Simulation summary

r2SCAN gives a Ga atom (bonded to 4 O; 2.81 Å from the defect) at interstitial H (charge +1; as a hydroxyl; nearest metals In at 2.4 Å, In at 2.7 Å, Zn at 2.8 Å, Ga at 2.8 Å and In at 2.9 Å) in glassy InGaZnO4 (remark: not checked against measurements; a learned potential made the glass; without the cell's charged background, about 0.2 eV higher per unit of positive charge; with the core hole its sign may differ) a ΔEB(Ga 1s, initial state) with respect to the pristine-film Ga average of 0.12 eV and an initial-state chemical shift of the Ga 1s XPS binding energy from the same atom's defect-free value of 0.03 eV.